Calculated properties

AlFe2Ge in P4/mmm, #123
functional: HSE06
DOS near E_F (about ±0.4 eV): 0.298 states/eV per atom
spin polarization ratio near the Fermi energy: -66.97 %
largest local spin magnetic moment μ_spin: 0.463 Bohr magnetons

Bi3Hg4K in P4/mmm, #123
functional: PBEsol
DOS near E_F (about ±0.4 eV): 0.391 states/eV per atom

PdTe2 in P-3m1, Br substituting for Te, 1 in 18
functional: PBEsol
DOS near E_F (about ±0.4 eV): 0.462 states/eV per atom

NbCr4Ga in F-43m
functional: PBEsol
DOS near E_F (about ±0.4 eV): 0.637 states/eV per atom

AlAg in P6_3/m, #176
functional: LDA
remark: doubtful
DOS near E_F (about ±0.4 eV): 0.199 states/eV per atom

anti-ThCr2Si2-type BiLa2O2, point defect H_O, 1 in 10
functional: vdW-DF3-opt1
DOS near E_F (about ±0.4 eV): 0.184 states/eV per atom

TbRuGa3 in Pm-3m, neutral Tb-on-Ru antisite, 30-atom cell
functional: PBEsol
DOS near E_F (about ±0.4 eV): 1.538 states/eV per atom
spin polarization ratio near the Fermi energy: -72.96 %
net spin magnetisation per cell: 42.18 Bohr magnetons
largest local spin magnetic moment μ_spin: 6.026 Bohr magnetons

Al5Ni2PtCo2 in P4mm, #99
functional: PBEsol
DOS near E_F (about ±0.4 eV): 0.473 states/eV per atom

Pt2Se3Te in P2/m
functional: rVV10
DOS near E_F (about ±0.4 eV): 0.329 states/eV per atom

MgScCo4B4 in P4/mmm, neutral Co-on-B antisite (site 2 of 2), 40-atom cell
functional: TASK
DOS near E_F (about ±0.4 eV): 0.448 states/eV per atom

L12 Cu3Au, point defect Ta_Cu, 1 in 24
functional: rev-vdW-DF2
DOS near E_F (about ±0.4 eV): 0.384 states/eV per atom

InAu2Ti3 in P4/mmm, #123, point defect Ti_In[0], 24-atom cell
functional: AM05
DOS near E_F (about ±0.4 eV): 1.310 states/eV per atom
largest local spin magnetic moment μ_spin: 0.001 Bohr magnetons

Pt7Sc in Fm-3m, #225
functional: rMS-RPBEl
DOS near E_F (about ±0.4 eV): 0.943 states/eV per atom

Ti2WNbC4 in C2/m, #12
functional: SOGGA
DOS near E_F (about ±0.4 eV): 0.348 states/eV per atom

NiCuV2 in C2/m, #12
functional: r2SCAN
DOS near E_F (about ±0.4 eV): 1.001 states/eV per atom

AuPt5 in P4/mmm, #123
functional: r2SCAN+rVV10
DOS near E_F (about ±0.4 eV): 1.269 states/eV per atom